ScLaRu2O6 in C2/m / r²SCAN / La-site bond length averaged over the 6 nearest neighbours: 2.567 Å
monoclinic lanthanum yttrium copper oxide La2YCu3O6 in C2/m / r²SCAN / La-site bond length averaged over the 6 nearest neighbours: 2.438 Å
monoclinic sodium yttrium lanthanum telluride Na2YLaTe4 in P2/m / PBEsol / La-site bond length averaged over the 6 nearest neighbours: 3.175 Å
monoclinic La2SSe2 in C2/m / r²SCAN / La-site bond length averaged over the 6 nearest neighbours: 2.992 Å